Formula  Symmetry  System  Theory  Remark  Result  observed
Zr<sub>3</sub>N<sub>2</sub>  R-3c  (0001) surface plane, d<sub>slab</sub> = 7.8 Å  r2SCAN  -  calculated band gap 0.00 eV  -
VCoSi  F-43m  neutral Si-on-vanadium antisite defect (Si<sub>V</sub>), 24-atom host supercell  r2SCAN  -  total spin magnetic moment of the cell 0.982 μ_B; highest spin moment of any atom 0.100 μ_B  -
Ta<sub>2</sub>Se<sub>3</sub>S<sub>2</sub>  C2/m  -  SCAN  doubtful: it includes the strain energy of another functional's geometry  mixing energy relative to Ta<sub>2</sub>S<sub>5</sub> and Ta<sub>2</sub>Se<sub>5</sub> in the C2/m structure -15.29 meV/atom  -
1T-NbSe<sub>2</sub>  -  two-dimensional structure, N = 4 layers  PBE+D3(BJ)  -  ⟨d<sub>NN</sub>⟩ 2.596 Å; distance between the outermost atomic planes 21.68 Å; mean spacing of neighbouring layers 6.101 Å  -
ScInN<sub>2</sub>  R-3m  neutral Li at an interstitial site (Li<sub>i</sub>), in-plane biaxial strain of +1.6%, (0001) orientation (pseudocubic {111}), 28-atom simulation cell, elemental phases as reference  PET-OMat-S (machine-learned potential)  -  defect formation energy 2.37 eV  -
α-quartz SiO<sub>2</sub>  -  (0001) surface plane, d<sub>slab</sub> = 7.3 Å  PBEsol  -  surface energy γ 2.37 J m⁻²  SiO2 (quartz, P3121): mean surface energy = 0.78 J/m² (powder)
HfSiO<sub>4</sub>  Cmmm  (010) surface plane, d<sub>slab</sub> = 9.8 Å  HSE06@PBE  -  conduction band minimum below the vacuum level 5.10 eV  -
CoPdSi  P-62m  -  PBEsol  -  average DOS within approximately ±0.4 eV of the Fermi level 0.804 states/eV per atom; spin polarisation near the Fermi level -32.36 %; highest spin moment of any atom 0.464 μ_B  -
HfNbAlC  P-3m1  -  r2SCAN  -  average DOS within approximately ±0.4 eV of the Fermi level 0.324 states/eV per atom  -
Mg6CuSb  Amm2  neutral Cu-on-Sb antisite, 32-atom cell, from the pure elements  r2SCAN+SOC  doubtful: it includes the strain energy of another functional's geometry  defect formation energy 1.02 eV  -
Al<sub>2</sub>AsP  Pmc2<sub>1</sub>  (010) surface plane, d<sub>slab</sub> = 13.6 Å  PBEsol  -  ⟨d<sub>NN</sub>⟩ 2.383 Å; z<sub>max</sub> − z<sub>min</sub> of the slab's atomic positions 11.85 Å; closest atom–atom distance 2.361 Å  -
TiSi  Cmmm  In at the Si position (InSi), +0.8% biaxial strain in the (010) plane, 1/16 doping  optB88-vdW  doubtful: it includes the strain energy of another functional's geometry  substitution energy E<sub>sub</sub> 1.22 eV  -
Ge<sub>3</sub>SiO<sub>8</sub>  C2  neutral vacancy on the Ge sublattice (VGe) (site 2 of 2), 24-atom host supercell  HSE06  -  calculated electronic gap between occupied and empty levels 2.574 eV; total spin magnetic moment of the cell 4 μ_B; highest spin moment of any atom 0.859 μ_B  -
YScTaNbO<sub>8</sub>  P2  -  r2SCAN  doubtful: it includes the strain energy of another functional's geometry  ΔE<sub>f</sub> -3.48 eV atom⁻¹  -
MgZnO<sub>2</sub>  P3m1  -  PBEsol  -  unit cell dimension a 3.264 Å; length of lattice vector c 10.29 Å  -
2H-SiC  P63mc  -  HSE06  -  calculated direct gap E<sub>g</sub>,dir 5.057 eV  SiC (3C, F-43m): smallest direct gap = 6.0 eV (298 K)